Simulation summary

Q: What does PET-OMat-S (machine-learned potential) give for Sn substituting for In in RhPdIn2 (P4/mmm) (1 in 16)?
A: The substitutional energy is 0.16 eV.

Task: estimate the GGA-PBEsol result for orthorhombic MgCd₃Ga₅ (Fmm2).
Answer: electronic density of states near the Fermi level (within about 0.4 eV) 0.379 states/eV per atom, highest phonon frequency at q = 0 for the cell used in the calculation 201.2 cm⁻¹ and ΔE_mix vs. I4/mmm MgCd₈ and I4/mmm MgGa₈ 30.25 meV atom⁻¹

Task: estimate the r²SCAN result for phosphorus replacing oxygen in NiAs-type BaO (P6₃/mmc) (sublattice concentration 1/24).
Answer: total spin magnetic moment of the cell 1 Bohr magnetons

Task: estimate the r²SCAN result for niobium replacing tantalum (next to 4 Co and 8 Ru) in tetragonal Ta₂Ru₅Co (P4/mmm) (12.5% Nb doping).
Answer: electronic density of states near the Fermi level (within about 0.4 eV) 1.067 states/eV per atom